Calculated properties

| Compound | Method | Computed excess of the least direct gap over the band gap by G0W0 with spin-orbit coupling [eV] |
|---|---|---|
| α-NaFeO2-type BiKSe2 | G₀W₀@r2SCAN (with r2SCAN's spin-orbit coupling added) | 0.31 |
| vacancy-ordered double perovskite cesium tellurium bromide | G₀W₀@r2SCAN (with r2SCAN's spin-orbit coupling added) | 0.30 |